compound  space group  case  method  remark  ¹¹B Fermi contact term A_iso [MHz]  ¹¹B anisotropic hyperfine constant b (A∥ = a + 2b) [MHz]
h-BN  P6_3/mmc, #194  nearest-neighbor N_{B}–H_{i} pair, at the measured lattice, charge -2, spin 1/2, about C1 symmetry, nucleus: B with 4 N at 1.53 to 1.56 Å, 1.56 Å from the atom with the most spin  r²SCAN on HSE06 geometries  in a test radical the isotropic part was over 25% off the all-electron value  -14.8  1.83
wurtzite AlN  P63mc  B on Al's site next to interstitial N, charge 0, spin 1/2, about Cs symmetry, nucleus: B with 4 N at 1.51 to 1.64 Å, part of the defect, 1.51 Å from the atom with the most spin  r²SCAN on HSE06 geometries  in a test radical the isotropic part was over 25% off the all-electron value  -21.5  2.36